Computed values

SevenNet-0 (machine-learned potential) run on Sm3InN [Pm-3m], O substituting for N, 1 in 8 finished: ΔE_sub = -2.8 eV
optB88-vdW run on Zr2Ti2Cr3N7 [R3m] (remark: doubtful: it includes the strain energy of another functional's geometry) finished: formation enthalpy = -1.6 eV atom⁻¹
AM05 run on LaAu2In [P63/mmc] finished: D(E) averaged from about 0.2 eV below to about 0.2 eV above EF = 0.625 states/eV per atom
r²SCAN run on tetragonal W4Nb5 [I4/mmm], Zr-for-Nb substitution (Zr_{Nb}) (8-fold site), 1 in 15 finished: D(E) averaged from about 0.4 eV below to about 0.4 eV above EF = 0.831 states/eV per atom